LAK on r2SCAN geometries predicts that a Ga atom (bonded to 4 O; 3.93 Å from the defect) at an O vacancy holding one H (charge +1; as H on metal; the missing O was bonded to 2 In and 1 Zn; nearest metals In at 2.1 Å, Zn at 2.5 Å, In at 2.6 Å, Zn at 2.9 Å and Zn at 3.7 Å) in low-density non-crystalline InGaZnO4 (mass density 4.75 g/cm³) (remark: such values missed their lab check; a learned potential made the glass) has a quadrupole interaction constant C_Q of the ⁷¹Ga nucleus of 17.7 MHz.